{"compound": "Be8Cd7PbGe16P32", "space_group": "I-4", "method": "r2SCANh", "computed band gap with SOC [eV]": 0.48, "theoretical density [g/cc]": 4.18, "decomposition energy (negative if stable) [meV atom⁻¹]": 75}
{"compound": "tantalum iridium telluride (TaIrTe₄)", "space_group": "P2/m, no. 10", "method": "r2SCAN+rVV10", "net magnetic moment μ [μ_B/atom]": 0.00}
{"compound": "TiPt12In3", "space_group": "Im-3m", "system": "(321) surface", "method": "DFT (r2SCAN)", "surface energy σ [J m-2]": 1.86}
{"compound": "iron cobalt silicide (FeCo₆Si₃)", "space_group": "P2₁/m, no. 11", "method": "DFT (r2SCAN)", "bulk modulus B [GPa]": 235}
{"compound": "niobium boride (Nb₃B₂)", "space_group": "P4/mbm, no. 127", "system": "Pᵢ center", "method": "DFT (r2SCAN)", "remark": "with the framework broken", "single-atom phosphorus binding energy in the host [eV]": -1.84}
{"compound": "manganese zirconium tungsten nitride (MnZr₂₄W₇N₄₈)", "space_group": "Cm, no. 8", "method": "DFT (r2SCAN)", "computed electronic band gap [eV]": 0.44}
{"compound": "barium zinc indium oxide (Ba₃Zn₅In₂O₁₁)", "space_group": "F4̄3m, no. 216", "method": "G0W0 from r2SCAN (with r2SCAN's spin-orbit coupling added)", "computed direct bandgap E_g,dir (G0W0 with SOC) [eV]": 3.82, "lowest direct bandgap relative to the fundamental bandgap (one-shot GW with spin-orbit interaction) [eV]": 0.00}
{"compound": "magnesium mercury cadmium telluride (MgHgCd₂Te₄)", "space_group": "I4̄2m, no. 121", "method": "DFT (r2SCAN)", "ion-clamped dielectric constant (r²SCAN)": 7.55}